Calculated properties

compound, system, theory, remark, "log10 k_ads→TS (s⁻¹) at 25 °C, adsorbed state as reactant", "log10 k_ads→TS (s⁻¹) at 250 °C, adsorbed state as reactant", "log10 k_ads→TS (s⁻¹) at 600 °C, adsorbed state as reactant"
"Si(100)-(2×1), with one H on each dimer atom", "etch step (*Si)2(*SiH)SiH + H2O(g) + H2O(g) → (*Si)2(*SiH)Si(OH) + H2(g) + H2O(g) (H2O replacing H, with a second H2O as the proton's relay), 1.18 nm² cell", transition-state theory on r2SCAN+rVV10, this method missed its lab check on barriers, -7.7, -0.1, 3.8